{"compound": "Sr4ScIn5", "space_group": "P4/mmm", "method": "r2SCAN", "dNN(In–In) [Å]": 3.09, "Sc–In nearest-neighbor distance [Å]": 3.15, "Sr–In nearest-neighbor distance [Å]": 3.47}
{"compound": "Ti2CrMnIr2Al2", "space_group": "P-4m2", "method": "r2SCAN", "Ti–Ir nearest-neighbor distance [Å]": 2.57, "Ti–Mn nearest-neighbor distance [Å]": 2.57, "Ir–Al nearest-neighbor distance [Å]": 2.59, "Mn–Al nearest-neighbor distance [Å]": 2.59, "Cr–Al nearest-neighbor distance [Å]": 2.65}